Simulation summary

With r²SCAN, we obtain for tetragonal Zr2N2O (space group I4/mmm, no. 139) an E_f of -2.4 eV/atom.

With vdW-DF2, we obtain for the (100) surface of MnAuZn2 (space group I-4m2) (6.0 Å film) (remark: doubtful) a near-EF spin polarization of -27.71 %.

Calculations on Sn incorporated on the Al sublattice (SnAl) in beta-aluminum titanate (1/12 substitution) with GGA-PBEsol yield a ΔE_sub of 5.5 eV.

Calculations on Ba incorporated on the Rb sublattice (BaRb) in tetragonal Rb2PdAgF6 (space group I4/mmm, no. 139) (1/6 substitution) with r²SCAN yield a ΔE_sub of -3.2 eV.

With r²SCAN, we obtain for orthorhombic TaTiFe (space group Imma, no. 74) a polycrystalline longitudinal sound velocity of 5.111 km/s, an aggregate shear-wave velocity VS of 2.756 km/s and an elastic Debye temperature θD of 371.2 K.

With r²SCAN, we obtain for monoclinic Sr4BiBr5 (space group C2/m, no. 12) a lattice parameter a of 19.68 Å, a unit-cell parameter b of 4.676 Å and a unit-cell edge length c of 8.994 Å.

Calculations on Zn incorporated on the Ga sublattice (ZnGa) in monoclinic La2GaN3 (space group C2/c, no. 15) (1/4 substitution) with HSE (remark: doubtful: a hybrid seldom loses a moment, so this one has probably kept a false state from its start) yield a theoretical widest band gap in the vicinity of the Fermi level of 2.338 eV, a theoretical HOMO-LUMO gap of 0.000 eV, a total spin magnetic moment of the cell of 0.000 Bohr magnetons and a maximum local spin moment of 0.000 Bohr magnetons.

With r²SCAN, we obtain for Cu3NiAl6 (space group Amm2) a mean nearest-neighbour (NN) distance of copper for a coordination number of 8 of 2.582 Å.